compound  symmetry  system  functional  remark  result
Sc3Pd7 (100)  C2/m  21.1 Å slab  GGA-PBEsol  -  average DOS within approximately ±0.2 eV of the Fermi level 0.359 states/eV per atom
SrCaGa2  Amm2  -  LDA  -  average DOS within approximately ±0.2 eV of the Fermi level 0.535 states/eV per atom; average electron speed at the Fermi level 4.807 10⁵ m/s
FeIr2Rh (100)  I-4m2  7.5 Å slab  BEEF-vdW  -  average DOS within approximately ±0.2 eV of the Fermi level 1.209 states/eV per atom; DOS spin polarization near EF 0.03 %; largest local spin magnetic moment μ_spin 3.046 μB
LaRuIn (10-10)  P-62m  12.9 Å slab  r²SCAN+SOC  -  average DOS within approximately ±0.2 eV of the Fermi level 0.541 states/eV per atom
UB2  P6/mmm  (10-11) surface, 11.0 Å film  r²SCAN+D4+SOC  -  average DOS within approximately ±0.2 eV of the Fermi level 1.141 states/eV per atom
Pd8In  I4/mmm  -  LDA  -  average DOS within approximately ±0.2 eV of the Fermi level 1.188 states/eV per atom
RhPt3In  Cmcm  (001) surface, 7.9 Å film  HSE12  -  average DOS within approximately ±0.2 eV of the Fermi level 0.438 states/eV per atom
Ti6MoCo5 (001)  Immm  6.3 Å slab  r²SCAN  doubtful  average DOS within approximately ±0.2 eV of the Fermi level 0.773 states/eV per atom; DOS spin polarization near EF -17.64 %; largest local spin magnetic moment μ_spin 1.288 μB
Pd6Ag5Bi (010)  Cmmm  18.7 Å slab  optB88-vdW  -  average DOS within approximately ±0.2 eV of the Fermi level 0.313 states/eV per atom
Au2SnBi2  P2_1/m  -  GGA-PBEsol  -  average DOS within approximately ±0.2 eV of the Fermi level 0.390 states/eV per atom
Nb2WMo (110)  Fm-3m  4.5 Å slab  LDA  -  average DOS within approximately ±0.2 eV of the Fermi level 1.491 states/eV per atom
TiCu2  -  (10-10) film, about 7 Å thick, with Ag for the outermost Cu  MS1  -  average DOS within approximately ±0.2 eV of the Fermi level 0.922 states/eV per atom